Simulation summary

A (101̄0) slab of Sc₄Au₃Ge in R3̄m (film 4.1 angstroms in thickness) was studied in HSE, where its vacuum work function equals 3.3 eV.
A (010)-oriented film of Sc₄FeGa (thickness ≈ 12 Å, indices referred to the ordered cell, Ti substituted for the outermost Sc) was studied in MS-PBEl, where its vacuum work function equals 3.6 eV.
Within GGA-PBEsol, a (1 1 0) slab of CuSnSb in F4̄3m (film 9.1 angstroms in thickness) is found to have a vacuum work function of 4.5 eV.
Within GGA-PBEsol, a (101̄0)-oriented film of SmCd₂ (~9 Å thick, outermost Cd replaced by Ag) is found to have a vacuum work function of 4.1 eV.
Within r2SCAN+SOC, a (1 1 0) slab of IrRhGe₄ in I4₁/amd (film 6.2 angstroms in thickness) is found to have a vacuum work function of 4.7 eV.
Within HSEsol, a (1 1 0) slab of VW₈ in I4/mmm (film 6.6 angstroms in thickness) is found to have a vacuum work function of 5.0 eV.
A (101̄0) slab of AuCu₅ in P6̄2m (film 11.7 angstroms in thickness) was studied in r2SCAN+SOC, where its vacuum work function equals 4.4 eV.
Within optB88-vdW, a (1 0 0) slab of LaTiIr₂Ga in I4̄m2 (film 6.1 angstroms in thickness) is found to have a vacuum work function of 3.4 eV.